Computed values

crystal; space group; case; functional; remark; result
MgHgO2; R-3m, no. 166; +2.4% uniaxial deformation along [0001], cell otherwise fixed; DFT (r2SCAN); doubtful: two programs disagree under PBEsol; shortest distance from O to its first shell of neighbours 2.021 Å
Ag3AlGa2O6; C2/m, no. 12; -; DFT (r2SCAN); -; "shortest distance from O to its first shell of neighbours 1.923 Å; longest distance from O to its first shell of neighbours 2.105 Å"
AgCuAsO4; I-4, no. 82; shear strain of +3% between the [100] and [001] directions; DFT (r2SCAN); doubtful: two programs disagree under PBEsol; shortest distance from O to its first shell of neighbours 1.699 Å
Ca2O2Cl3; C2/m, no. 12; -3% uniaxial deformation along [100], cell otherwise fixed; DFT (r2SCAN); doubtful: two programs disagree under PBEsol; "shortest distance from O to its first shell of neighbours 1.343 Å; longest distance from O to its first shell of neighbours 1.343 Å"